* orthorhombic ZnPtMg in Imma, #74: SevenNet-l3i5 (machine-learned potential) (remark: without LO-TO splitting) highest zone-center phonon frequency 291 cm⁻¹
* orthorhombic ordered Ge0.5Si0.5O2 in Cmmm, #65, uniaxial ε_[100] = +2%, ε⊥ = 0: PBE (remark: without LO-TO splitting) highest zone-center phonon frequency 829 cm⁻¹
* orthorhombic Cu4Ni2Co in Imm2, #44: MACE-MPA-0 (machine-learned potential) (remark: without LO-TO splitting) highest zone-center phonon frequency 244 cm⁻¹
* tetragonal Al2NiRh in P4/mmm, #123, uniaxial strain ε = +2.4% along [001]: PBE (remark: without LO-TO splitting) highest zone-center phonon frequency 368 cm⁻¹
* gamma-InSe, biaxial ε∥ = -0.5%, (0001) plane: PBE+D3(BJ) (remark: without LO-TO splitting) highest zone-center phonon frequency 224 cm⁻¹ [lab value: unstrained InSe (γ (3R), R3m): highest zone-centre phonon 225 cm⁻¹ (single crystal, A1 nonpolar mode, Raman scattering)]
* VNi3N in Pm-3m: SevenNet-l3i5 (machine-learned potential) (remark: without LO-TO splitting) highest zone-center phonon frequency 376 cm⁻¹
* trigonal B2NP in P3m1, #156: PET-OMat-S (machine-learned potential) (remark: without LO-TO splitting) highest zone-center phonon frequency 960 cm⁻¹
* hexagonal VRbCl3 in P63/mmc, #194: r2SCAN (remark: without LO-TO splitting) highest zone-center phonon frequency 334 cm⁻¹